| Formula | Space group | System | Functional | Remark | Result | observed |
|---|---|---|---|---|---|---|
| monoclinic ordered LiSn0.5Ge0.5S2 | Cm, monoclinic | (100) biaxial strain, ε = -1% | LAK | doubtful | average electron effective mass 0.59 m_0 | - |
| TiAgAl | P63/mmc | - | PET-OMat-S (machine-learned potential) | without LO-TO splitting | highest Γ-point phonon frequency 301 cm^-1 | - |
| Fe5Ge7 | I4mm | - | PBEsol | - | N(E) within ~0.4 eV of EF 0.778 states/eV per atom; spin polarisation in the vicinity of the Fermi level -38.86 %; max. atomic spin moment ms 1.239 Bohr magnetons | - |
| stannite-type Cu2ZnSiTe4 | - | +3% biaxial (110) strain at constant perpendicular cell length | HSE06 | - | calculated Eg^dir 0.908 eV | unstrained Cu2ZnSiTe4 (tetragonal, I-42m): band gap 1.47 eV |
| rhombohedral CuNiAl12 | R-3, rhombohedral | - | r2SCAN | - | V/N 15.0 Å³/atom | - |
| rhombohedral perovskite LaCuO3 | - | - | PBEsol | - | spectral reflectance at 589 nm 42.54 %; refractive index at 589 nm 1.407; extinction coefficient at 589 nm 2.000; refractive index at 193 nm 2.007; extinction coefficient at 193 nm 0.721 | - |
| tetragonal VPd5Te | P4/mmm, tetragonal | +1.5% uniaxial strain parallel to [001] | PBEsol | - | N(E) within ~0.4 eV of EF 0.883 states/eV per atom; max. atomic spin moment ms 1.526 Bohr magnetons; elastic strain energy 1.032 meV/atom; uniaxial stress (tension positive) 1.586 GPa | - |
| trigonal LiGeBiSe3 | P3m1, trigonal | P3m1 configuration, 33% heteroatomic pairs | r2SCAN | - | V/N 24.0 Å³/atom | - |
| In2GaB2N5 | Cm | - | r2SCAN | - | mean distance between the gallium site and the 4 closest atoms 1.933 angstrom | - |
| orthorhombic AgCoCl3 | Cmc2_1, orthorhombic | - | rev-vdW-DF2 | doubtful | mh* (harmonic average over directions) 2.915 m_0 | - |
| monoclinic MnFe2Ni8 | C2/m, monoclinic | - | PBEsol | - | net magnetization 1.21 μB/atom | - |
| SrPbW2Se8 | I-4 | - | PET-MAD-S 1.6 (machine-learned potential) | - | lowest Γ-point phonon frequency excluding acoustic modes (imaginary reported as negative) 20.15 cm^-1 | - |